Computed values

## Zn₃BiI₃ (zinc bismuth iodide) [Pm]
GGA-PBEsol results
elastic-constant Debye temperature TD: 133.5 K